DFT results

Task: estimate the r²SCAN result for YNpAs2 [P4/mmm, tetragonal].
Answer: DOS at EF 0.17 per eV per atom

Q: What does r2SCAN+rVV10 give for Sr4Pd2Bi5 [P2/m, monoclinic]?
A: The DOS at EF is 0.39 per eV per atom.

Task: estimate the r²SCAN result for Mn5Fe5Si2C2 [Cmcm, orthorhombic].
Answer: DOS at EF 0.46 per eV per atom

Q: What does r²SCAN give for LaNiIn3 [I4mm, tetragonal]?
A: The DOS at EF is 0.49 per eV per atom.

Q: What does r²SCAN give for Pd2Ge [P4/nmm]?
A: The DOS at EF is 0.18 per eV per atom.

Task: estimate the r²SCAN result for Zr3NiCuAuAl3 [P-6].
Answer: DOS at EF 0.39 per eV per atom

Task: estimate the r²SCAN result for ZrTa14W [Cmmm, orthorhombic].
Answer: DOS at EF 1.26 per eV per atom

Q: What does r²SCAN give for Sc11Ir4 [Fm-3m, cubic]?
A: The DOS at EF is 0.85 per eV per atom.

Q: What does r²SCAN give for Zr5MnRu4 [P4/mmm, tetragonal]?
A: The DOS at EF is 0.51 per eV per atom.

Q: What does r²SCAN give for Sc2NiZn16 [R3m]?
A: The DOS at EF is 0.37 per eV per atom.

Task: estimate the r2SCAN+U result for Rb2Pu2Br7 [Cmmm, orthorhombic].
Answer: DOS at EF 0.80 per eV per atom

Q: What does r2SCAN+rVV10 give for Ca3In2Bi4 [Pnnm, orthorhombic]?
A: The DOS at EF is 0.028 per eV per atom.

Q: What does r²SCAN give for TiPd3Zn [C2/c, monoclinic]?
A: The DOS at EF is 0.45 per eV per atom.

Task: estimate the r²SCAN result for Ag4Au5Zn [P4/mmm].
Answer: DOS at EF 0.27 per eV per atom

Task: estimate the r²SCAN result for Ta4Zn5 [I4/mmm, tetragonal].
Answer: DOS at EF 0.43 per eV per atom

Task: estimate the r²SCAN result for CoSnSb [Pmn2_1, orthorhombic].
Answer: DOS at EF 0.46 per eV per atom

Q: What does r²SCAN give for Ag6MnGeS8 [F-43m]?
A: The DOS at EF is 0.48 per eV per atom.

Task: estimate the r²SCAN result for BaCoP [Cmce].
Answer: DOS at EF 0.34 per eV per atom

Task: estimate the r²SCAN result for Ca2PdAg [P4/mmm].
Answer: DOS at EF 0.41 per eV per atom

Task: estimate the r2SCAN+rVV10 result for Ag2MnSbSe4 [Pmn2_1, orthorhombic].
Answer: DOS at EF 0.16 per eV per atom

Q: What does r²SCAN give for Ca4HfTa3N8 [R-3m, rhombohedral]?
A: The DOS at EF is 0.26 per eV per atom.

Q: What does r²SCAN give for ordered Hf2Ga0.5Al0.5 [P4/mcc, tetragonal]?
A: The DOS at EF is 0.87 per eV per atom.

Q: What does r²SCAN give for Ca4MgB3N6 [Im-3m]?
A: The DOS at EF is 0.57 per eV per atom.

Q: What does r²SCAN give for YSc2ZnO [P4/mmm, tetragonal]?
A: The DOS at EF is 0.42 per eV per atom.